compound; symmetry; theory; result
MgCu5In2; P4/mmm, tetragonal; DFT (r2SCAN); "nearest neighbours (Cu–Cu) 2.62 Å; nearest neighbours (Cu–In) 2.62 Å; nearest neighbours (Mg–Cu) 2.73 Å"
Pd5Pt5In2; C2/m, monoclinic; DFT (r2SCAN); "nearest neighbours (Pd–Pt) 2.78 Å; nearest neighbours (Pt–Pt) 2.79 Å; nearest neighbours (Pd–In) 2.80 Å"
BaInIO6; P312, trigonal; DFT (r2SCAN); "nearest neighbours (I–O) 1.89 Å; nearest neighbours (In–O) 2.17 Å; nearest neighbours (Ba–O) 2.70 Å"
FePaOsO6; C2/c, monoclinic; r²SCAN+U; "nearest neighbours (Os–O) 1.96 Å; nearest neighbours (Fe–O) 2.09 Å; nearest neighbours (Pa–O) 2.16 Å"
calcium metagermanate (CaGeO3); I41/a, tetragonal; DFT (r2SCAN); "nearest neighbours (Ge–O) 1.73 Å; nearest neighbours (Ca–O) 2.29 Å"
Y3Ni4B4N3; I4/mmm, tetragonal; DFT (r2SCAN); "nearest neighbours (B–N) 1.45 Å; nearest neighbours (Ni–B) 2.08 Å; nearest neighbours (Y–N) 2.36 Å"
Pd2PtSn; P4/mmm, tetragonal; DFT (r2SCAN); "nearest neighbours (Pd–Pd) 2.82 Å; nearest neighbours (Pt–Sn) 2.82 Å"
CrRu3; P63/mmc, hexagonal; DFT (r2SCAN); nearest neighbours (Cr–Ru) 2.63 Å
Hf3Rh2Si3; Cmcm, orthorhombic; DFT (r2SCAN); "nearest neighbours (Rh–Si) 2.36 Å; nearest neighbours (Hf–Si) 2.71 Å"
CoMnP4O12; C2/c, monoclinic; r²SCAN+U; "nearest neighbours (P–O) 1.47 Å; nearest neighbours (Co–O) 2.04 Å; nearest neighbours (Mn–O) 2.08 Å"
Na2BaZnSb2; Pmc21, orthorhombic; r²SCAN+rVV10; "nearest neighbours (Zn–Sb) 2.80 Å; nearest neighbours (Na–Sb) 3.04 Å; nearest neighbours (Ba–Sb) 3.39 Å; nearest neighbours (Na–Na) 3.43 Å"
YRhPdGe2; I-4m2, tetragonal; DFT (r2SCAN); "nearest neighbours (Ge–Ge) 2.45 Å; nearest neighbours (Pd–Ge) 2.48 Å; nearest neighbours (Rh–Ge) 2.48 Å; nearest neighbours (Y–Ge) 3.17 Å"
MgCu2Au8; C2/m, monoclinic; DFT (r2SCAN); "nearest neighbours (Cu–Au) 2.69 Å; nearest neighbours (Mg–Au) 2.78 Å"
CsAgCuCl4; P21/m, monoclinic; r²SCAN+rVV10; "nearest neighbours (Cu–Cl) 2.20 Å; nearest neighbours (Ag–Cl) 2.51 Å; nearest neighbours (Cs–Cl) 3.30 Å"
Pd2SnSe3; P-3m1, trigonal; DFT (r2SCAN); "nearest neighbours (Pd–Se) 2.50 Å; nearest neighbours (Pd–Sn) 2.85 Å"
Cu3AlTe4; I-42m, tetragonal; r²SCAN+rVV10; "nearest neighbours (Cu–Te) 2.53 Å; nearest neighbours (Al–Te) 2.63 Å"